Simulation summary

r2SCAN+SOC run on Pt2In3 [P-3m1, No. 164], substitutional Pd on the Pt site (Pd(Pt)), 1-in-18 replacement (remark: doubtful: it includes the strain energy of another functional's geometry) finished: substitution energy = 0.0 eV
r²SCAN run on Sc2InSe [R-3m, No. 166], substitutional Ga on the In site (Ga(In)), 1-in-7 replacement finished: substitution energy = -0.1 eV
r2SCAN+D3(BJ)+SOC run on Cd5Zn3S8 [P3m1, No. 156], substitutional Ga on the Cd site (Ga(Cd)) (site 2 of 5), 1-in-15 replacement finished: substitution energy = 1.0 eV
HSE06 run on Y4C5 [Pbam, No. 55], substitutional Ge on the C site (Ge(C)) (site 3 of 3), 1-in-20 replacement finished: substitution energy = 1.9 eV
optPBE-vdW run on VSiTe [P4/nmm, No. 129], substitutional I on the Te site (I(Te)), 1-in-8 replacement finished: substitution energy = 0.1 eV
r2SCAN+rVV10 run on Sr2MnPt3Si4 [C222], Co substituting for Pt (4-fold site), 1 in 9 (remark: doubtful) finished: substitution energy = 2.0 eV
MACE-MPA-0 (machine-learned potential) run on lithium orthoniobate [P2/c, No. 13], substitutional Pb on the Li site (Pb(Li)) (site 2 of 3), 1-in-12 replacement finished: substitution energy = 5.0 eV
PET-OMat-S (machine-learned potential) run on stannite Cu2CdSnS4 [I-42m], Pt substituting for Cd, 1 in 4 finished: substitution energy = 1.8 eV
GGA-PBEsol run on Ba2Zn3In2 [C2/m, No. 12], substitutional Al on the Zn site (Al(Zn)) (4-fold site), 1-in-12 replacement finished: substitution energy = 0.0 eV
HSE06 run on Ga2AsSb [Pmn21], Zn substituting for Ga (site 3 of 4), 1 in 16 finished: substitution energy = 0.7 eV
GGA-PBEsol run on Ba4SrInGa5 [P-6m2, No. 187], substitutional Si on the Ga site (Si(Ga)) (3-fold site), 1-in-20 replacement finished: substitution energy = 0.2 eV
TM run on Hf4ZrS5Se5 [Cm, No. 8], substitutional Bi on the Se site (Bi(Se)) (site 5 of 5), 1-in-10 replacement (remark: doubtful: it includes the strain energy of another functional's geometry) finished: substitution energy = 2.6 eV
HSE06 run on CrWN2 [Cm, No. 8], substitutional Al on the Cr site (Al(Cr)), 1-in-8 replacement (remark: doubtful: it includes the strain energy of another functional's geometry) finished: substitution energy = -0.3 eV
GGA-PBEsol run on VCo3 [Pm-3m], Pt substituting for Co, 1 in 24 finished: substitution energy = -0.3 eV
HSE06 run on ZrTiSi2O8 [Cm], Hf substituting for Ti, 1 in 4 (remark: doubtful: it includes the strain energy of another functional's geometry) finished: substitution energy = -1.3 eV
r2SCAN+rVV10 run on theta-alumina [C2/m, No. 12], substitutional Mo on the Al site (Mo(Al)) (6-fold site), 1-in-12 replacement (remark: doubtful: it includes the strain energy of another functional's geometry) finished: substitution energy = 4.8 eV
PET-OMat-S (machine-learned potential) run on ditantalum nitride [P-31m, No. 162], substitutional Co on the Ta site (Co(Ta)), 1-in-18 replacement finished: substitution energy = 2.4 eV
vdW-DF-cx run on IrRhCoAl3 [P4mm], Ag substituting for Ir, 1 in 4 (remark: doubtful: it includes the strain energy of another functional's geometry) finished: substitution energy = 2.3 eV
r²SCAN run on HfZr2Ru3 [P4/mmm, No. 123], substitutional W on the Hf site (W(Hf)), 1-in-4 replacement finished: substitution energy = 2.8 eV
PET-OMat-S (machine-learned potential) run on B2 ruthenium aluminide, substitutional Pb on the Ru site (Pb(Ru)), 1-in-16 replacement finished: substitution energy = 2.4 eV
PET-OMat-S (machine-learned potential) run on TaPd [P4/nmm, No. 129], substitutional Cd on the Ta site (Cd(Ta)), 1-in-16 replacement finished: substitution energy = 1.2 eV
GGA-PBEsol run on HfCo4As2 [P42/mnm], Si substituting for As, 1 in 8 finished: substitution energy = -0.7 eV
GGA-PBEsol run on TiCo2Al2 [R3m, No. 160], substitutional Ga on the Co site (Ga(Co)) (next to 6 Al and 6 Co), 1-in-14 replacement finished: substitution energy = 0.4 eV
PBEsol+D3 run on boron carbide (B13C2), substitutional In on the B site (In(B)) (next to 2 C), 1-in-26 replacement (remark: doubtful: it includes the strain energy of another functional's geometry) finished: substitution energy = 2.7 eV
r²SCAN run on Rh5Ge7 [I4mm, No. 107], substitutional Si on the Ge site (Si(Ge)) (site 1 of 3), 1-in-21 replacement finished: substitution energy = -0.2 eV
GAM run on Hf2PdCu [P4/mmm, No. 123], substitutional Mo on the Hf site (Mo(Hf)), 1-in-16 replacement (remark: doubtful: it includes the strain energy of another functional's geometry) finished: substitution energy = 1.5 eV
SevenNet-l3i5 (machine-learned potential) run on AgS2 [Cc, No. 9], substitutional As on the S site (As(S)) (site 4 of 4), 1-in-24 replacement finished: substitution energy = 0.4 eV
r2SCAN+D3(BJ)-ATM run on Cu2SiS3 [Fdd2, No. 43], substitutional O on the S site (O(S)) (site 3 of 3), 1-in-12 replacement (remark: doubtful: it includes the strain energy of another functional's geometry) finished: substitution energy = -1.9 eV
GGA-PBEsol run on niobium diarsenide [C2/m, No. 12], substitutional Zr on the Nb site (Zr(Nb)), 1-in-16 replacement finished: substitution energy = -0.5 eV
SevenNet-l3i5 (machine-learned potential) run on MgZn5S3Se3 [Cm, No. 8], substitutional Au on the Zn site (Au(Zn)) (site 4 of 5), 1-in-15 replacement finished: substitution energy = 2.0 eV
GGA-PBEsol run on In7P4As2Sb [Imm2, No. 44], substitutional Cd on the In site (Cd(In)) (site 6 of 7), 1-in-14 replacement finished: substitution energy = 0.7 eV
r²SCAN run on HfPd6Ag [P4/mmm], Cu substituting for Ag, 1 in 4 finished: substitution energy = 0.1 eV